Simulation summary

compound	space group	theory	result
CdPt3O6	Cmmm	DFT (r2SCAN)	Debye temperature from elastic constants 382.3 K
Ag2CdI4 (silver cadmium iodide)	No. 111	PET-MAD-S 1.6 (machine-learned potential)	bulk modulus K 16 GPa
ScGaAlN3 (scandium gallium aluminum nitride)	No. 44	PET-OMAD-S (machine-learned potential)	Hill shear modulus 136.1 GPa; Young's modulus E in the Hill approximation 338.0 GPa; Hill-averaged Poisson ratio 0.242; v_L (polycrystal) 8.736 km/s; polycrystalline shear wave velocity 5.095 km/s; Debye temperature from elastic constants 788.9 K
Na2TaBiO6	R3	MACE-MPA-0 (machine-learned potential)	bulk modulus K 114 GPa